Simulation summary

ordered Mg0.25Zn0.75O (space group I-42m, no. 121), point defect Mg_Zn⁰ (site 1 of 2), relative to the pure elements, supercell of 32 atoms by GGA-PBE → formation energy -2.43 eV
ordered MoSe1.75Te0.25 (space group Pm, no. 6), point defect V_Se⁰ (site 5 of 7), relative to the pure elements, supercell of 24 atoms by PBE+D3(BJ) → formation energy 3.26 eV
ordered Al0.5Ga0.5N (space group Cm, no. 8), point defect H_i⁰, referenced to the elemental phases, 32 atoms per supercell, biaxial ε∥ = -1% in (11-20) by GGA-PBEsol → formation energy 3.16 eV
EuCuAs (space group P63/mmc), neutral As vacancy, 24-atom cell, from the pure elements by r²SCAN (remark: doubtful: it includes the strain energy of another functional's geometry) → formation energy 3.92 eV
ordered AlAs0.5Sb0.5 (space group P3m1, no. 156), point defect As_i⁰, relative to the pure elements, supercell of 36 atoms by r²SCAN (remark: doubtful: it includes the strain energy of another functional's geometry) → formation energy 2.30 eV
ordered Zr0.5Ti0.5HfCN (space group P4/mmm, no. 123), point defect V_Ti⁰, relative to the pure elements, supercell of 32 atoms by GGA-PBEsol → formation energy 4.74 eV
ullmannite nickel antimony sulfide, point defect Sb_S⁰, relative to the pure elements, supercell of 24 atoms by LDA (remark: doubtful: it includes the strain energy of another functional's geometry) → formation energy 1.03 eV
TiZrS4 (space group P3m1), neutral S vacancy (site 3 of 4), 24-atom cell, from the pure elements by LDA (remark: doubtful: it includes the strain energy of another functional's geometry) → formation energy 2.38 eV
C15 ZrZn2 (space group Fd-3m), neutral Zr vacancy, 24-atom cell, Zn-rich by GGA-PBE → formation energy 0.82 eV
Sn3CGe2 (space group P3m1, no. 156), point defect Ge_i⁰, relative to the pure elements, supercell of 24 atoms by LDA (remark: doubtful: it includes the strain energy of another functional's geometry) → formation energy 1.23 eV
AlGa5As6 (space group P1, no. 1), point defect As_Ga⁰ (site 2 of 5), relative to the pure elements, supercell of 24 atoms by PET-MAD-S 1.6 (machine-learned potential) → formation energy 2.18 eV
TiSi2-type Al2Ru, point defect Li_i⁰, aluminum-rich, 24 atoms/cell by LDA (remark: doubtful: it includes the strain energy of another functional's geometry) → formation energy 4.16 eV
HfZrCrN3 (space group P3m1), neutral H interstitial, 24-atom cell, from the pure elements by rSCAN (remark: doubtful: it includes the strain energy of another functional's geometry) → formation energy 1.43 eV
half-Heusler BiNiY (space group F-43m, no. 216), point defect Y_i⁰, relative to the pure elements, supercell of 24 atoms by PET-OMat-S (machine-learned potential) → formation energy 2.40 eV
SnSi4CGe4 (space group Cm, no. 8), point defect V_Ge⁰ (site 1 of 4), relative to the pure elements, supercell of 30 atoms by MACE-MPA-0 (machine-learned potential) → formation energy 0.64 eV
Nb2CN (space group P-3m1, no. 164), point defect N_i⁰, relative to the pure elements, supercell of 36 atoms by PET-OMAD-S (machine-learned potential) → formation energy 3.67 eV
PdBaF4 (space group I4/mcm, no. 140), point defect V_Pd⁰, relative to the pure elements, supercell of 24 atoms by GGA-PBEsol (remark: doubtful: it includes the strain energy of another functional's geometry) → formation energy 1.36 eV
hafnium carbide (space group I4/mmm, no. 139), point defect V_C⁰, (001) biaxial strain ε = -0.8%, 32-atom cell, C-rich limit by GGA-PBE → formation energy 1.33 eV
LiNbO3-type magnesium metasilicate, point defect V_Mg⁰, relative to the pure elements, supercell of 40 atoms by r²SCAN → formation energy 8.92 eV
WC-type NbN (space group P-6m2), neutral H interstitial, 36-atom cell, N-rich by PET-MAD-S 1.6 (machine-learned potential) → formation energy 0.84 eV
MoSSe (space group P-6m2, no. 187), point defect V_S⁰, relative to the pure elements, supercell of 24 atoms by revPBE (remark: doubtful: it includes the strain energy of another functional's geometry) → formation energy 2.55 eV
ordered Ge0.875Sn0.125 (space group P3m1, no. 156), point defect V_Sn⁰, (0001) biaxial strain ε = +3%, 32-atom cell, Sn-rich limit by PET-MAD-S 1.6 (machine-learned potential) → formation energy 3.08 eV
ordered SnSi1.5Ge0.5C2 (space group Cm, no. 8), point defect Ge_Sn⁰ (next to 3 C and 1 Ge), relative to the pure elements, supercell of 30 atoms by rSCAN (remark: doubtful: it includes the strain energy of another functional's geometry) → formation energy -0.49 eV
SnZr3Ba4O12 (space group P4/mmm, no. 123), point defect V_O⁰ (site 2 of 5), relative to the pure elements, supercell of 40 atoms by MACE-MPA-0 (machine-learned potential) → formation energy 5.31 eV